Computed values

Calculations on the dissociation of adsorbed SiCl3N(CH3)2 into adsorbed SiCl2N(CH3)2 and Cl on Ni/Si-terminated NiSi(010) (b < a < c setting) with r2SCAN+rVV10//rev-vdW-DF2 (remark: the same calculation in rev-vdW-DF2 missed its lab check) yield a forward barrier Ea,fwd, referenced to the adsorbed reactant of 0.07 eV and a transition-state energy referenced to the vapor-phase reactant of -0.70 eV.

Calculations on a Zn atom (bonded to 4 O; to 5 O without the defect; 3.95 Å from the defect) at an O vacancy holding one H (charge +1; as H on metal; the missing O was bonded to 1 Ga and 3 Zn; nearest metals Zn at 1.8 Å, Zn at 2.0 Å, Zn at 2.3 Å, Ga at 2.9 Å and Zn at 3.4 Å) in amorphous In-Ga-Zn oxide (In:Ga:Zn = 2:1:3) with LAK on r2SCAN geometries (remark: such values missed their lab check; a learned potential made the glass) yield a ⁶⁷Zn C_Q of 27.1 MHz.

With HSE06, we obtain for a defect pair of La replacing Zr and Si replacing Zr in monoclinic ZrO2 (P21/c) (charge 0, spin 1/2, about C1 symmetry, nucleus: Zr with 7 O at 2.06 to 2.28 Å, 2.19 Å from the atom with the most spin) (remark: a lower, rearranged state exists; the isotropic part is numerically unsure by about 3 MHz; the isotropic part lacks core polarization) an A(⁹¹Zr) principal value (smallest in magnitude) of 4.18 MHz, a ⁹¹Zr principal hyperfine coupling constant of intermediate magnitude of 7.93 MHz and a zirconium-91 principal hyperfine coupling (largest in magnitude) of 9.02 MHz.

With HSE06, we obtain for an Al-vacancy complex in cubic diamond (C) (charge 0, spin 1/2, about Cs symmetry, nucleus: C with 3 C at 1.50 to 1.52 Å and 1 Al at 2.02 Å, 3.0 Å from the atom with the most spin, mean of 2 alike) a smallest-magnitude principal value of the ¹³C hyperfine tensor of -22.9 MHz, an intermediate-magnitude principal value of the ¹³C hyperfine tensor of -23.9 MHz, a principal ¹³C hyperfine coupling constant of largest magnitude of -71.1 MHz and a core-polarization correction to the ¹³C Fermi-contact hyperfine coupling of 17.7 MHz.